Calculated properties

amorphous InGaZnO4 of low density (5.53 g/cm³), In atom (with a share of the trapped electrons; neighbours O at 2.07 and 2.21 Å; nearest metal Ga at 2.78 Å; 3.59 Å from the defect) at interstitial H (charge -1; as a hydroxyl; nearest metals In at 2.6 Å, Ga at 2.6 Å, Ga at 3.1 Å, In at 3.3 Å and Ga at 3.4 Å) | LAK on r²SCAN geometries (remark: such values missed their lab check, which had only other elements; a learned potential made the glass; metals trap two of the electrons, and in HSE06 such forms are almost never as stable as charge +1) | quadrupole coupling C_Q of ¹¹⁵In: -575 MHz | field-gradient asymmetry η: 0.82